First-principles data

## Mg7Ge7C2N12 (space group R-3), far pair
PET-OMat-S (machine-learned potential) results
E_int of the pair (< 0 for attraction): 0.307 eV

## InGa3Te4 (space group P3m1), Cl substituting for Te (site 4 of 4), under +2% of biaxial strain in the (0001) plane, 6.25% Cl
HSE03 results
remark: doubtful
M_tot per cell: 0.031 Bohr magnetons
highest spin moment of any atom: 0.003 Bohr magnetons

## CaAg intermetallic (space group Cmcm), (100) surface plane, d_slab = 8.2 Å
GGA-PBE results
surface formation energy: 0.7 J m-2

## BN (space group P-6m2), sheet, 4 layers
rev-vdW-DF2 results
remark: doubtful
CBM depth below vacuum: 1.7 eV
expt.: BN (cubic, F-43m): electron affinity = -0.3 eV

## aluminum gallium oxide (Al3GaO6) (space group R3), Sn_Al (site 2 of 3), x_Sn = 16.7%
r²SCAN results
M_tot per cell: 0.919 Bohr magnetons
highest spin moment of any atom: 0.334 Bohr magnetons

## RhAl3 intermetallic (space group Pm-3m), (111) surface plane, d_slab = 17.7 Å
WC results
work function Φ: 4.3 eV

## indium gallium selenide (InGaSe2) (space group P3m1)
PBEsol+D3 results
calculated electronic band gap: 0.3 eV

## cobalt zinc oxide (CoZn4O5) (space group Immm)
rigid-ion Morse (force field) results
average volume per atom: 9 Å³/atom

## Sb2S3, I_S (6-fold site) in a sheet, 3.7% I-doped, at an in-plane biaxial strain of -0.5%
GGA-PBEsol results
thickness excluding van der Waals radii: 6.719 Å
mean dopant-site bond length (CN = 6): 3.121 Å
areal strain based on area per atom: 0.000 %

## In3Sb2As (space group Cmc2_1)
MACE-MPA-0 (machine-learned potential) results
energy relative to the composition-weighted average of InSb and InAs in their P63mc forms: 8.305 meV/atom

## Ti3Sb (space group Pm-3n), neutral Ti vacancy, 32-atom cell
GGA-PBEsol results
DOS near EF (about ±0.4 eV): 1.402 states/eV per atom

## indium silver telluride (InAgTe2) (space group P-42_1m), (100) surface plane, d_slab = 3.7 Å
r2SCAN+D3(BJ) results
remark: doubtful: it includes the strain energy of another functional's geometry
surface formation energy: 0.4 J m-2

## cobalt palladium silicide (CoPdSi2) (space group P2_1), (001) surface plane, d_slab = 9.3 Å
GGA-PBE results
surface formation energy: 1.2 J m-2

## (001)-oriented Pd surface (space group Fd-3m), d_slab = 4.8 Å
SevenNet-0 (machine-learned potential) results
surface formation energy: 1.6 J m-2
expt.: Pd (fcc, Fm-3m): mean surface energy = 2.1 J/m²

## Mn2CuAl intermetallic (space group Pmmm), (110) surface plane, d_slab = 8.6 Å
GGA-PBEsol results
surface formation energy: 1.9 J m-2

## alpha-TiNBr (space group Pmmn), sheet, 2 layers
GGA-PBEsol results
CBM depth below vacuum: 5.8 eV

## thorium titanium boride (ThTiB4) (space group Cmmm), C_B (site 2 of 3), x_C = 3.12%
GGA-PBEsol results
DOS near EF (about ±0.4 eV): 0.303 states/eV per atom

## W2S3Te (space group P3m1), As substituting for S (site 3 of 3), 1 in 12
rev-vdW-DF2 results
calculated widest band gap in the vicinity of the Fermi level: 0.349 eV
calculated E_gap (HOMO-LUMO): 0.000 eV

## cadmium mercury telluride (CdHgTe2) (space group R3m), neutral Vac_Hg (site 2 of 2), supercell size: 32 atoms, reference: pure elements
PBE+D3 results
remark: doubtful: it includes the strain energy of another functional's geometry
ΔEf: 1.3 eV

## hafnium titanium silicide (HfTi3Si8) (space group Amm2)
vdW-DF-C09 results
DOS near EF (about ±0.4 eV): 0.287 states/eV per atom

## Cu2CdSn intermetallic (space group P-6m2), (11-20) surface plane, d_slab = 8.4 Å
MACE-MPA-0 (machine-learned potential) results
surface formation energy: 0.7 J m-2

## NaCl-type CdS, Bi_S, 1-in-16 replacement
GGA-PBE results
remark: doubtful: it includes the strain energy of another functional's geometry
energy of substitution: 2.7 eV

## In2SbBi, slab model of the (11-20) surface, around 7 Å thick, {110} surface in the parent cubic setting
HSE06 results
calculated lowest direct band-gap energy E_dir: 0.723 eV

## Mg2Cd2SeTe3 (space group Cm), In substituting for Cd (site 2 of 2), 25% In
GGA-PBEsol results
calculated widest band gap in the vicinity of the Fermi level: 0.657 eV
calculated E_gap (HOMO-LUMO): 0.000 eV

## aluminum indium oxide (AlInO3) (space group R32)
GGA-PBEsol results
remark: doubtful
orientationally averaged effective hole mass (harmonic average): 1.727 mₑ

## aluminum hydride (AlH3) (space group Fd-3m)
revPBE+D3(BJ) results
bulk elastic modulus: 34 GPa
expt.: AlH3 (R-3c): bulk modulus = 47.9 GPa (298 K, DAC XRD compression)

## Ni3Al4 intermetallic (space group C2/m)
MEAM (force field) results
remark: doubtful: it relaxed to a cell whose proportions differ from the given one's by over 8%
average volume per atom: 14 Å³/atom

## Si2N2O (space group Cmc21), (010) surface, 8.3 Å film
r²SCAN results
ionisation energy: 6.8 eV

## (111)-oriented Cu3Au-type Pt3Mn surface, d_slab = 8.9 Å
revPBE results
remark: doubtful: it includes the strain energy of another functional's geometry
surface formation energy: 1.4 J m-2

## NbTaCN (space group I-4m2)
LDA results
DOS near EF (about ±0.4 eV): 0.405 states/eV per atom

## Cu (space group Fm-3m), (001) surface, 10.7 Å film
LDA results
remark: doubtful: it includes the strain energy of another functional's geometry
surface formation energy: 2.0 J m-2
expt.: Cu (Fm-3m): mean surface energy = 1.7 J/m² (approximate, solid-vapour)

## (100)-oriented HPbOBr surface (space group Pnma), d_slab = 7.3 Å
HSE06@PBE results
calculated lowest direct band-gap energy E_dir: 4.210 eV